Computed values

r2SCAN predicts that Pt$_{2}$AuGa$_{2}$(1 0 0) [P4/mbm, #127] (3.7 Å thin film) has a density of states within about 0.2 eV of the Fermi level of 0.418 states/eV per atom.
r2SCAN gives Y$_{2}$Al$_{3}$Si$_{2}$(0 0 1) [C2/m, #12] (12.9 Å thin film) a surface energy of 1.2 J/m².
r2SCAN predicts that TiCoGe(1 0 0) [Pnma, #62] (6.1 Å thin film) has a mean distance to the nearest neighbour of 2.290 Å, a distance between the film's outermost nuclei of 5.138 Å and a shortest distance between two atoms of 2.200 Å.
PBEsol predicts that a Zn$_{Ag}$ center (10-fold site) in Ag$_{3}$Sn$_{4}$ [P$\bar{1}$, #2] (substituted fraction x = 1/15) has a density of states within about 0.4 eV of the Fermi level of 0.377 states/eV per atom.